Simulation summary

Q: What does ωB97M-V//ωB97X-D3(BJ) give for the gas-phase bond fission of SF2Cl yielding SF2 + Cl (remark: not checked against measurements)?
A: The bond strength (BDE, 0 K) is 1.06 eV.

Task: estimate the PBE0-D3(BJ)//ωB97X-D3(BJ) result for the gas-phase dissociation TaF4(NHtBu) → TaF3(NHtBu) + F (remark: not checked against measurements).
Answer: bond strength (BDE, 0 K) 6.01 eV

Task: estimate the r2SCAN-D4//ωB97X-D3(BJ) result for the gas-phase dissociation SnMeI3 → SnMeI2 + I (remark: not checked against measurements).
Answer: bond strength (BDE, 0 K) 2.45 eV

Task: estimate the ωB97M-V//ωB97X-D3(BJ) result for the gas-phase dissociation WOCl4(OH2) → WOCl3(OH2) + Cl (remark: not checked against measurements).
Answer: bond strength (BDE, 0 K) 2.44 eV

Task: estimate the PBE0-D3(BJ)//ωB97X-D3(BJ) result for the gas-phase bond fission of CFI3 yielding CI3 + F (remark: not checked against measurements).
Answer: bond strength (BDE, 0 K) 4.08 eV

Q: What does PBE0-D3(BJ)//ωB97X-D3(BJ) give for the gas-phase dissociation OsMe → Os + CH3 (remark: not checked against measurements)?
A: The bond strength (BDE, 0 K) is 2.62 eV.

Q: What does r2SCAN-D4//ωB97X-D3(BJ) give for the gas-phase dissociation TaF5(SMe2) → TaF4(SMe2) + F (remark: not checked against measurements)?
A: The bond strength (BDE, 0 K) is 6.32 eV.

Q: What does ωB97M-V//ωB97X-D3(BJ) give for the gas-phase dissociation Hf(OMe)4(NCMe) → Hf(OMe)3(NCMe) + OCH3 (NCMe: acetonitrile) (remark: not checked against measurements)?
A: The bond strength (BDE, 0 K) is 4.30 eV.

Task: estimate the PBE0-D3(BJ)//ωB97X-D3(BJ) result for the gas-phase dissociation GaEt2Cl → GaEt2 + Cl (remark: not checked against measurements).
Answer: bond strength (BDE, 0 K) 4.66 eV

Q: What does CCSD(T)//ωB97X-D3(BJ) give for the gas-phase bond fission of TaOCl2 yielding TaCl2 + O (remark: not checked against measurements; a ground state's spin is unsure)?
A: The bond strength (BDE, 0 K) is 8.14 eV.

Task: estimate the PBE0-D3(BJ)//ωB97X-D3(BJ) result for gas-phase GeCl4(NH3) fragmentation yielding GeCl4 and NH3 (remark: not checked against measurements).
Answer: bond strength (BDE, 0 K) 0.16 eV

Task: estimate the B2GP-PLYP-D3(BJ)//ωB97X-D3(BJ) result for the gas-phase dissociation GaCl3(PMe3) → GaCl3 + PMe3 (remark: not checked against measurements).
Answer: bond strength (BDE, 0 K) 1.67 eV